We ran HSE06 on monoclinic magnesium scandium aluminum oxide (MgScAlO4) (space group C2/m, no. 12) and found that its net magnetic moment is 0.00 μB per atom.
We ran r2SCAN on La3P2Se (space group P-3m1) and found that its net magnetic moment is 0.00 μB per atom.
We ran r2SCAN+rVV10 on HfWO4 (space group C2/m) and found that its net magnetic moment is 0.00 μB per atom.
When monoclinic calcium mercury titanium fluoride (Ca3HgTi8F40) (space group Cm, no. 8) is calculated with PBE0, the net magnetic moment is 0.00 μB per atom.